{"compound": "a-InZnO (In:Zn = 5:1)", "system": "In atom (bonded to 5 O at 2.09 to 2.25 Å), defect-free, quenched sample 6", "method": "LAK on r2SCAN geometries", "remark": "such values missed their lab check, which had only other elements; a learned potential made the glass", "QCC C_Q for In-115 [MHz]": 246}
{"compound": "a 3-layer stack of α-In2Se3 (fourfold side down) in AbBcA CaAbC BcCaB stacking", "system": "sites lettered from the bottom, anions in capitals", "method": "r2SCAN+rVV10", "remark": "not checked against measurements", "magnitude of the electrostatic potential step across a lone α-In2Se3 layer on this lattice [V]": 1.364}
{"compound": "silicon on the carbon site near the interface of SiO2 with the polar faces of 4H-SiC (model 3)", "system": "3.0 Å into the 4H-SiC from interface 2, the C face, (000-1), of 4H-SiC against SiO2, at a site bonded to 4 Si", "method": "hybrid DFT (HSE06)", "remark": "one site in one model", "net spin magnetic moment in charge state +1 [μ_B]": 1, "shortest bond length of the Si atom, to C, charge state +1 [Å]": 1.875, "IAO charge of the Si atom, charge state +1 [e]": 0.21, "maximum Hirshfeld spin moment on a single atom (Si), charge state +1 [μ_B]": 0.27}
{"compound": "low-cristobalite SiO2(101) carrying 4.9 single (Q³) SiOH groups per 100 Å²", "system": "reaction Sn-O-H* + GaMe3 → Sn-O-GaMe2* + CH4 (next cycle's ligand exchange; following O-H* + SnCl4 → O-SnCl3* + HCl and then O-SnCl3* + H2O → O-SnCl2(OH)* + HCl and then O-SnCl2(OH)* + H2O → O-SnCl(OH)2* + HCl and then O-SnCl(OH)2* + H2O → O-Sn(OH)3* + HCl; the grafted Sn is bonded to one O and one OH of the surface), 1.63 nm² cell", "method": "RPBE//r2SCAN+rVV10", "remark": "r2SCAN+rVV10 missed its lab check on barriers; the starting surface has a lower form", "E_act (adsorbed reactants → TS) [eV]": 0.46, "transition-state energy relative to the separated reactants [eV]": 0.57, "back-reaction barrier from the surface-bound products [eV]": 1.40, "overall barrier height including desorption, max(E_j − E_i) over all states i and later states j [eV]": 0.57}